Simulation summary

Compound, Case, Theory, Work function [eV]
MoTaO4, 2D sheet, GGA-PBEsol, 7.31
ZrSeTe, "sheet, on the lattice of MoSeTe", GGA-PBE, 4.57